Computed values

- Zr₂Ti₂Mn₃Rh intermetallic (P4/mmm), 4 + 4 superlattice: DFT-r2SCAN (remark: doubtful) density of states N(E) averaged over approximately EF ± 0.4 eV 0.849 states/eV per atom, spin polarization near EF -31.79 %, largest single-site spin moment (m_max) 3.541 μB
- Co₂CuSn intermetallic (Amm2): PET-OMat-S (machine-learned potential) average volume per atom 13 Å^3/atom
- AlLaTeSe (Pm), 3 + 3 superlattice: DFT-r2SCAN average volume per atom 28 Å^3/atom
- Y2PdAl (Amm2): DFT-PBEsol density of states N(E) averaged over approximately EF ± 0.4 eV 0.943 states/eV per atom
- MnWO4 (P2/c): DFT-HSE06 (remark: not the ground state) harmonic mean of the directional hole effective masses 1.026 mₑ, largest single-site spin moment (m_max) 4.396 μB [lab value: ordered moment 4.42 μB (for Mn)]
- TiIrRhZn intermetallic (F-43m): DFT-r2SCAN density 12.11 g/cm3, ⟨dNN⟩ 2.629 Å, a-axis lattice constant 6.072 Å, mean Ti–neighbor distance (12 nearest neighbors) 2.765 Å
- Pt₂Pd₂SiGe (P3m1), 2 + 2 superlattice: DFT-PBEsol average volume per atom 15 Å^3/atom
- FePtAuCu (I-4m2): DFT (LDA) average volume per atom 13 Å^3/atom